r2SCAN+rVV10 gives the Bi_Mn defect in orthorhombic Rb2MnS2 [Ibam] (substituted fraction x = 1/6) (remark: not the ground state) a net spin magnetisation per cell of 26 μ_B and a maximum site-projected spin moment of 4.226 μ_B.

PBE+D3(BJ) predicts that the Cl_O defect (next to 3 W) in hexagonal WMoO4 [P-6m2] (x_Cl = 25%) (remark: doubtful) has a net spin magnetisation per cell of 0.158 μ_B and a maximum site-projected spin moment of 0.073 μ_B.

DFT-PBEsol predicts that the Ni_Ga defect (site 3 of 3) in rhombohedral InGa5N6 [R3] (substituted fraction x = 1/10) has a net spin magnetisation per cell of 2.996 μ_B and a maximum site-projected spin moment of 1.636 μ_B.

DFT-r2SCAN gives Al substituting for Zn in ScZnInO4 [R3m] (1 in 4) (remark: doubtful) a net spin magnetisation per cell of 0.239 μ_B and a maximum site-projected spin moment of 0.048 μ_B.

r2SCAN0 predicts that the I_Se defect in tetragonal Cu2ZnSnSe4 [I-42m] (substituted fraction x = 1/20) (remark: doubtful) has a net spin magnetisation per cell of 1 μ_B.

DFT-HSE06 gives the Mn_Ti defect (next to 5 N) in hexagonal TiNbCN [P-6m2] (x_Mn = 11.1%) a net spin magnetisation per cell of 3.126 μ_B and a maximum site-projected spin moment of 3.803 μ_B.

r2SCAN+D3(BJ) predicts that the neutral Cd_Ga defect in spinel CdGa2O4 (28 atoms/cell) has a net spin magnetisation per cell of 1 μ_B and a maximum site-projected spin moment of 0.136 μ_B.

PBEsol+U predicts that the As_S defect in a sheet of Cu2WS4 (x_As = 25%) (remark: doubtful: the moment doesn't fit the electron count, so bands are partly filled on this k-mesh) has a net spin magnetisation per cell of 0.673 μ_B and a maximum site-projected spin moment of 0.123 μ_B.

DFT-r2SCAN gives the neutral V_Ni defect in calcite-type NiCO3 (30 atoms/cell) a net spin magnetisation per cell of 0.000 μ_B and a maximum site-projected spin moment of 1.762 μ_B.

PBE+D3 gives a neutral P vacancy (next to 3 Al and 1 Ga) in InGaAlP3 [P3m1] (36-atom cell) (remark: doubtful) a net spin magnetisation per cell of 0.333 μ_B and a maximum site-projected spin moment of 0.106 μ_B.

BLYP gives Ge substituting for Fe (site 2 of 2) in SrFe2P4O14 [P-1] (1 in 4) (remark: not the ground state) a net spin magnetisation per cell of 14 μ_B and a maximum site-projected spin moment of 3.989 μ_B.

DFT-HSE06 predicts that the neutral V_Zn defect (site 3 of 4) in trigonal CdZn2O3 [P3m1] (48 atoms/cell) has a net spin magnetisation per cell of 2 μ_B and a maximum site-projected spin moment of 0.479 μ_B.

DFT-PBEsol gives the C_N defect (site 3 of 3) in tetragonal InGa3Al2N6 [P-4m2] (x_C = 16.7%) (remark: doubtful) a net spin magnetisation per cell of 0.471 μ_B and a maximum site-projected spin moment of 0.205 μ_B.

DFT-PBEsol predicts that B substituting for C in 3C-SiC [F-43m] (1 in 27) (remark: doubtful: the moment doesn't fit the electron count, so bands are partly filled on this k-mesh) has a net spin magnetisation per cell of 0.777 μ_B and a maximum site-projected spin moment of 0.124 μ_B.

DFT-PBE predicts that a neutral N vacancy (site 6 of 8) in Si5GeN8 [Pm] (28-atom cell) (remark: doubtful) has a net spin magnetisation per cell of 0.332 μ_B and a maximum site-projected spin moment of 0.051 μ_B.

DFT-PBE gives the neutral V_C defect in tetragonal C [I4_1/amd] (biaxial ε∥ = -1% on (001), 32 atoms/cell) a net spin magnetisation per cell of 2 μ_B and a maximum site-projected spin moment of 0.458 μ_B.

DFT-PBE gives the La_Sm defect in cubic SmO [Fm-3m] (x_La = 25%) a net spin magnetisation per cell of 17.72 μ_B and a maximum site-projected spin moment of 5.606 μ_B.

DFT-PBEsol predicts that the Sb_Se defect in monoclinic MnSe [C2/m] (doped at 1 in 18, biaxially strained by +2% in the (11-20) plane) (remark: doubtful) has a net spin magnetisation per cell of 0.006 μ_B and a maximum site-projected spin moment of 4.084 μ_B.

PBE0 predicts that V substituting for Mo in WMoO6 [P4mm] (1 in 4) (remark: doubtful: the k-mesh, or the interpolation on it, may be too coarse) has a net spin magnetisation per cell of 0.500 μ_B and a maximum site-projected spin moment of 0.128 μ_B.

DFT-r2SCAN gives C substituting for P in Na4HgP2 [R-3m] (1 in 8) a net spin magnetisation per cell of 1 μ_B and a maximum site-projected spin moment of 0.468 μ_B.

DFT-PBE predicts that the Cd_Tl defect in rhombohedral NaTlO2 [R-3m] (substituted fraction x = 1/7) has a net spin magnetisation per cell of 1 μ_B and a maximum site-projected spin moment of 0.137 μ_B.

DFT (LDA) gives the N_O defect in orthorhombic Li2PdO2 [Immm] (x_N = 4.17%) a net spin magnetisation per cell of 0.998 μ_B and a maximum site-projected spin moment of 0.326 μ_B.

DFT-PBEsol gives the Cu_Mg defect (site 2 of 3) in monoclinic Mg3Zn5O8 [Pm] (substituted fraction x = 1/6) a net spin magnetisation per cell of 0.999 μ_B and a maximum site-projected spin moment of 0.574 μ_B.

PBEsol+D3 gives the Ga_Zn defect (site 2 of 4) in rhombohedral Zn3S2Se [R3] (substituted fraction x = 1/12) (remark: doubtful) a net spin magnetisation per cell of 0.331 μ_B and a maximum site-projected spin moment of 0.096 μ_B.